Q: What does DFT-r2SCAN give for cubic niobium carbide (ε_biax = +0.8% in the (111) plane)?
A: The basal-plane resistivity scaling figure of merit (ρ0λ) is 7.271 10⁻¹⁶ Ω m², the ρ0λ along c is 7.070 10⁻¹⁶ Ω m², the ΔE vs. the undeformed cell is 2.683 meV per atom and the average in-plane stress (tensile positive) is 4.717 GPa.